formula & symmetry & system & lab value & method & remark & result \\
\hline
Se & #12 & - & Se (trigonal selenium, P3121): highest zone-centre phonon 237 cm⁻¹ (single crystal, A1, Raman) & rVV10 & without LO-TO splitting & highest phonon wavenumber at q = 0 (without LO–TO splitting) 354 1/cm \\
NbNi$_4$Ga & #12 & - & - & DFT (LDA) & doubtful: it includes the strain energy of another functional's geometry & heat of formation -0.28 eV/atom \\
Sr2ScTaO6 & R-3 & - & - & DFT-PBEsol & - & heat of formation -3.29 eV/atom \\
Bi$_2$Te$_2$Se & #71 & - & Bi2Te2Se (R-3m): formation enthalpy -112 kJ/mol, or -0.232 eV/atom & DFT-PBEsol & - & heat of formation -0.19 eV/atom \\
Ca$_2$Sn$_3$O$_8$ & #12 & +2% uniaxial deformation along [010], cell otherwise fixed & - & DFT-PBEsol & without LO-TO splitting & highest phonon wavenumber at q = 0 (without LO–TO splitting) 597 1/cm \\
ordered Sn$_{0.125}$Ge$_{0.625}$Si$_{0.25}$ & #156 & - & - & DFT-r2SCAN & - & electronic density of states near the Fermi level (within about 0.2 eV) 0.042 states/eV per atom \\
Cu5Ge & R32 & - & - & PET-OMat-S (machine-learned potential) & - & cell volume per atom 12.4 Å³ per atom \\
CaMg$_2$Sb$_2$ & #164 & P = 6 GPa & - & DFT (LDA) & without LO-TO splitting & highest phonon wavenumber at q = 0 (without LO–TO splitting) 280 1/cm \\